Computed values

## Rh6NiPt (#65)
HSEsol results
remark: doubtful
net magnetic moment: 0.4 μB per atom

## Ir2NiO6 (P42/mnm), (001) surface, 9.2 Å film
DFT (LDA) results
net magnetic moment: 0.1 μB per atom

## TiVPd4 (C2/m)
HISS results
remark: doubtful: it includes the strain energy of another functional's geometry
energy of mixing from VPd2 and TiPd2 in the Immm structure: 9.155 meV/atom

## Au2Ag (#141), neutral silver vacancy (VAg), 24-atom supercell, Au-rich conditions
r2SCAN+SOC results
remark: doubtful: it includes the strain energy of another functional's geometry
formation energy: 0.6 eV

## ordered Cs1.5K0.5S (#115), selenium atom occupying a sulfur lattice site (SeS), 1 of 8 replaced
DFT-PBEsol results
substitution energy: 0.0 eV

## RuIrCu2Al8 (#89), neutral copper vacancy (VCu) (next to 8 Al and 2 Ir), simulation box of 48 atoms
DFT-HSE06 results
density of states within about 0.4 eV of the Fermi level: 0.355 states/eV per atom

## Ta4MoSi3C8 (#156), nitrogen atom occupying a carbon lattice site (NC) (site 4 of 8), 1 of 24 replaced
DFT-PBEsol results
density of states within about 0.4 eV of the Fermi level: 0.437 states/eV per atom

## Sc2FePt (#225), aluminum atom occupying an iron lattice site (AlFe), 1 of 8 replaced
BLYP results
density of states within about 0.4 eV of the Fermi level: 0.552 states/eV per atom
spin polarisation near the Fermi level: 7.69 %
largest spin moment on one atom: 0.766 μB

## Mg8Ag6Sn(11-20) (#148), slab thickness = 8.0 Å
DFT (LDA) results
remark: doubtful: it includes the strain energy of another functional's geometry
surface energy: 1.0 J/m²

## Sr2NF, (001) film, about 13 Å thick, with Br for the outermost F
SG4 results
calculated smallest direct gap: 1.165 eV

## fluorite-type PtSn2, nickel atom occupying a platinum lattice site (NiPt), 1 of 8 replaced
DFT (LDA) results
substitution energy: 0.9 eV

## BeAg2SiS4 (#82), indium atom occupying a silicon lattice site (InSi), 1 of 5 replaced
r2SCAN+SOC results
substitution energy: 1.3 eV

## SrPtIn (#198)
DFT-PBEsol results
bulk modulus: 52 GPa

## Be2CdSe3(010) (#43), slab thickness = 11.6 Å
DFT-HSE06 results
ionization potential: 6.2 eV

## SnTaO3 (#5), indium atom occupying a tin lattice site (InSn) (site 2 of 2), 1 of 6 replaced
r2SCAN+D3(BJ)-ATM results
remark: doubtful: the moment doesn't fit the electron count, so bands are partly filled on this k-mesh
calculated gap between filled and empty levels: 0.000 eV

## HfNb2Ge, (001) film, about 8 Å thick (on the ordered crystal's own axes), with V for the outermost Nb
BEEF-vdW results
density of states within about 0.2 eV of the Fermi level: 1.036 states/eV per atom